manganese iron aluminum sulfide (Mn2Fe3AlS8) in R-3m, no. 166
functional: HSE06
volume: 19 Å³/atom

lanthanum bismuth oxide (LaBiO4) in C2/c, no. 15
functional: MACE-MPA-0 (machine-learned potential)
lowest optical phonon at the zone centre (negative if imaginary): 88.05 cm⁻¹

La3Cd4 intermetallic in Immm, no. 71
functional: r2SCAN
calculated band gap: 0.0 eV

Ga2Se2Te in I4_1md, no. 109, +0.75% equibiaxial strain in (001)
functional: GW (G0W0 from HSE06)
calculated smallest direct gap: 3.256 eV

V5Te4 in I4/m, +0.75% shear strain between [001] and [110]
functional: PBEsol
magnetic moment: 0.0 μB/atom

Mo3Co2NiSi3 in P3m1, +2% uniaxial strain along [1-100]
functional: HSE06
density of states within about 0.2 eV of the Fermi level: 0.391 states/eV per atom
energy relative to the unstrained cell: 1.120 meV/atom
uniaxial stress, positive in tension: 1.633 GPa

Sc4Sb2PSe in P4/mmm, no. 123
functional: HSE06
calculated band gap: 0.0 eV

lead silicide (PbSi5) in Fmm2, no. 42, -3% uniaxial deformation along [100]
functional: r2SCAN
density of states within about 0.4 eV of the Fermi level: 0.139 states/eV per atom
energy relative to the unstrained cell: 8.639 meV/atom
uniaxial stress, positive in tension: -3.572 GPa